crystal, space group, case, functional, "minimum optical mode frequency at Γ from a machine-learning force field (MLFF, imaginary modes negative) [cm⁻¹]", MLIP highest zone-center phonon frequency without the non-analytical correction [cm⁻¹], "lowest cell-doubling zone-boundary phonon frequency (MLIP, imaginary modes shown as negative) [cm⁻¹]", "imaginary soft-mode frequency from an ML potential (most negative value, 0 if none) [cm⁻¹]", highest phonon frequency from a machine-learned interatomic potential [cm⁻¹], MLIP-predicted mean phonon wavenumber [cm⁻¹]
Ba2CoInO5, "Imma, no. 74", -, "PET-OMat, harmonic, on a structure that the potential relaxed and DFT didn't", 46, 665, 35, 0, 683, 247
Cu4Ni5O9, "C2/m, no. 12", -, "PET-OMat, harmonic, on a structure that the potential relaxed and DFT didn't", 29, 538, 15, 0, 549, 300
Na3GdO3, "Pm-3m, no. 221", -, "a learned potential, harmonic, on a structure that the potential relaxed and DFT didn't", 136, 396, 75, 0, 595, 259
Rb2Pt3Se4, "Fmmm, no. 69", element: Rb, "a learned potential, harmonic, on a structure that the potential relaxed and DFT didn't", 56, 243, 13, 0, 243, 129
Sc6Be16Si7, P-6, -, "a learned potential, harmonic, on a structure that the potential relaxed and DFT didn't", 65, 680, 32, 0, 691, 390
Be2AlF7, "C2/m, no. 12", -, "a learned potential, harmonic, on a structure that the potential relaxed and DFT didn't", 31, 920, 36, 0, 958, 443
MgFeSiO4, Imma, element: Si, "PET-OMat, harmonic (on a structure that the potential relaxed and DFT didn't)", 165, 806, 136, 0, 962, 423
Cs2TlSrBr5, "Cmc2_1, no. 36", -, "PET-MAD, harmonic (on a structure that the potential relaxed and DFT didn't)", 14, 168, 7, 0, 178, 68